First-principles data

Compound	Symmetry	Case	Theory	Remark	Result	experimental value
Sn2Ge3Si7	Cm	-	DFT (PBE)	-	mean atomic volume 23.5 Å3/atom	-
B2 TiZn	Pm-3m	-	DFT (PBEsol)	-	mean atomic volume 14.9 Å3/atom	-
SnSi2Ge3	I-4m2	(100) slab, H-passivated thin film, t = 4.1 Å	DFT (PBEsol)	-	EA 3.29 eV	-
InAlO3	R3c	(11-20) surface, 5.2 Å film	HSE06@PBE	-	computed E_g^dir 3.130 eV	-
CdZn4S5	Cm	neutral Zn vacancy (site 4 of 4), 30-atom cell	DFT (PBE)	-	mean radial displacement of the defect's first coordination shell (positive outward) 0.011 Å; maximum host-atom displacement 0.089 Å	-
B33 ZrNi	-	(010) slab, 9.9 Å slab	MACE-MPA-0 (machine-learned potential)	-	surface formation energy 1.44 J/m^2	-
LaY2ScO6	R3	-	DFT (PBE)	-	a 5.819 Å; c-axis length 14.80 Å	-
ZrTiO4	I41/a	-	DFT (PBEsol)	-	a 4.949 Å; c-axis length 10.41 Å	-
InTe	-	(110) film, about 11 Å thick	DFT (PBE)	-	work function φ 4.39 eV	-
WMoN2	P3m1	neutral molybdenum-on-tungsten antisite (MoW), 36-atom supercell at +1% (0001) epitaxial strain	DFT (PBE)	-	mean radial displacement of the defect's first coordination shell (positive outward) 0.032 Å; maximum host-atom displacement 0.036 Å	-
SiO2	Cc	(010) slab, 13.2 Å slab	PBE+D3(BJ)	-	EA 5.06 eV	SiO2 (amorphous): electron affinity = 0.9 eV (298 K)
ZrO2	-	(001) thin film, ≈8 Å thick, O → S substitution at the outermost O sites	HSE06 hybrid DFT	-	computed E_g^dir 2.745 eV	-
theta-TaN	P-6m2	(11-20) surface, 4.4 Å film	DFT (PBE)	-	D(E) averaged from about 0.2 eV below to about 0.2 eV above E_F 1.057 states/eV per atom	-
PaSb2	P4/nmm	-	DFT (PBEsol)	-	frequency of the lowest Γ-point optical mode (negative values denote imaginary frequencies) 55.55 cm-1	-
Ta2TiVSe8	C2/m	-	DFT (PBEsol)	-	formation enthalpy -0.73 eV atom⁻¹	-
2H delafossite AgAlO2	-	(11-20) slab, 4.3 Å slab	MACE-MPA-0 (machine-learned potential)	-	surface formation energy 1.19 J/m^2	-
NbCoPb	Imm2	substitutional iron on the cobalt site (FeCo), 25% Fe-doped, under +3% (110) epitaxial strain	DFT (PBEsol)	-	a 4.116 Å; b 4.353 Å; c-axis length 6.157 Å; average of the 8 shortest interatomic distances from the doping site 2.620 Å; lattice volume change on a per-atom basis 0.250 %	-
InScZnO4	R3m	(11-20) surface, 8.5 Å film	DFT (PBEsol)	-	surface formation energy 1.12 J/m^2	-
RhCo	-	(100) film, about 8 Å thick ({0001} on the underlying hexagonal axes), with Al for the outermost Co	DFT (PBEsol)	-	computed E_gap 0.00 eV	-
Fe	Fm-3m	(111) slab, 3.9 Å slab	DFT (PBEsol)	doubtful	work function φ 5.20 eV	Fe (bcc, Im-3m): work function = 4.81 eV (single crystal, (111) face, photoemission)
TiHf3C3N	R3m	neutral vacancy on the nitrogen sublattice (VN), simulation box of 32 atoms	DFT-LDA	-	D(E) averaged from about 0.4 eV below to about 0.4 eV above E_F 0.187 states/eV per atom	-
β-AlGaO3	C2/m	-	DFT (PBE)	-	formation enthalpy -2.41 eV atom⁻¹	-
As2Te3	C2/m	sheet, 1 layer	PBE0@PBE	-	computed E_g^dir 1.835 eV	bulk As2Te3 (monoclinic, C2/m): band gap = 1.0 eV (0 K)
Sn4As3	R-3m	(10-11) surface, 10.6 Å film	PBE+D3(BJ)	doubtful: it includes the strain energy of another functional's geometry	surface formation energy 0.73 J/m^2	-
Sn4GeSeTe4	R3m	-	DFT (PBEsol)	-	computed E_gap (HOMO-LUMO) 0.170 eV	-
Al4N3P	P3m1	(11-20) slab, 6.5 Å slab	DFT-LDA	-	computed E_gap 1.47 eV	-
W2FeB2	Immm	(100) surface, 11.1 Å film	DFT (PBE)	doubtful	surface formation energy 4.20 J/m^2	-
paraelectric SbSI	Pnma	Si substituting for Sb, 1 in 8	r²SCAN+D3(BJ)	-	net μ_spin per cell 0.998 Bohr magnetons; largest single-site spin moment (m_max) 0.265 Bohr magnetons	-
In2Al5AsSb4P2	Cm	-	DFT (PBEsol)	-	formation enthalpy -0.20 eV atom⁻¹	-
Mn2V2O7	C2/m	(110) slab, 10.0 Å slab	PBE+U	doubtful: it includes the strain energy of another functional's geometry	surface formation energy 0.43 J/m^2	-
akdalaite (HAl5O8)	-	substitutional zinc on the aluminum site (ZnAl) (site 1 of 3), site fraction 1/10	r²SCAN+rVV10	-	net μ_spin per cell 1 Bohr magnetons; largest single-site spin moment (m_max) 0.227 Bohr magnetons	-
InNbO4	P2/c	(001) slab, 10.4 Å slab	PW91	-	EA 4.43 eV	-